First-principles data

Calculations on Ba3FeO4 (R-3c) with r2SCAN meta-GGA yield an a-axis lattice constant of 7.875 Å and a lattice constant c of 16.81 Å.
With r2SCAN meta-GGA, we obtain for Cd substituting for K in KIO3 (R3c) (1 in 6) an a-axis lattice constant of 6.082 Å, a lattice constant c of 16.41 Å, a mean dopant-site bond length (CN = 6) of 2.397 Å and an atomic volume change ΔΩ/Ω_0 of -1.440 %.
Calculations on an iron dopant on a ruthenium site (Fe_Ru) (next to 8 Al) in Al₂Ru₅Ta₂Ti (P4/mmm, no. 123) (4% Fe) with r2SCAN meta-GGA yield an a-axis lattice constant of 3.085 Å, a lattice constant c of 15.23 Å, a mean dopant-site bond length (CN = 8) of 2.545 Å and an atomic volume change ΔΩ/Ω_0 of -0.479 %.
With r2SCAN meta-GGA, we obtain for CaMnF6 (P312) an a-axis lattice constant of 5.074 Å and a lattice constant c of 4.845 Å.
With r2SCAN meta-GGA, we obtain for Ga substituting for Mo in wolframite-type MgMoO4 (P2/c) (1 in 4) an a-axis lattice constant of 4.649 Å, a cell parameter along the b axis of 5.723 Å, a lattice constant c of 4.937 Å, a mean dopant-site bond length (CN = 4) of 1.945 Å and an atomic volume change ΔΩ/Ω_0 of 0.576 %.
Calculations on SrCaAuAl (Amm2) with r2SCAN meta-GGA yield an a-axis lattice constant of 4.536 Å, a cell parameter along the b axis of 4.447 Å, a lattice constant c of 11.61 Å, a density of 4.985 g/cm³, an average nearest-neighbor distance of 2.902 Å and a smallest interatomic separation of 2.598 Å.
Calculations on Cd₂BeSeTe₂ (I-4m2, no. 119) with r2SCAN meta-GGA yield an a-axis lattice constant of 4.273 Å and a lattice constant c of 18.82 Å.
Calculations on a nitrogen dopant on an oxygen site (N_O) in PtCs₄O₄ (I4/m, no. 87) (1 in 16) with r2SCAN meta-GGA yield an a-axis lattice constant of 8.598 Å, a lattice constant c of 5.978 Å, a d_avg (doped site to nearest atom) of 1.773 Å and an atomic volume change ΔΩ/Ω_0 of 0.440 %.